Calculated properties

compound	symmetry	method	lowest zone-centre optic mode frequency (negative when imaginary) [cm⁻¹]
WRuAl2	P4/mmm	PET-OMat-S (machine-learned potential)	-93.60